First-principles data

ωB97X-D3(BJ) gives gaseous W(PF3)4⁻ (doublet, anion of: tetrakis(trifluorophosphine)tungsten) a distance from the W centre to the nearest ligand P atom of 2.209 Å, a largest W–P separation between centre and ligand of 2.301 Å, a smallest angle subtended at tungsten by two bonded phosphorus atoms of 85 deg and a maximum P-W-P angle of 173 deg.